Li2TaSbO6 (R3), neutral Sb vacancy, 40-atom cell by DFT-PBE -> net spin magnetisation per cell 5 μ_B, highest spin moment of any atom 0.811 μ_B
hafnium titanate (HfTiO4) (Pmn21), (100) slab, film 3.9 angstroms in thickness by vdW-DF-cx (remark: doubtful: it includes the strain energy of another functional's geometry) -> surface energy σ 0.55 J/m²